Computed values

tetragonal Au2XeSe in P4/nmm was studied in r2SCAN+D4, where its theoretical energy gap equals 0.90 eV. hexagonal Y2CuSi3 in P-6m2 was studied in DFT-r2SCAN, where its theoretical energy gap equals 0.00 eV.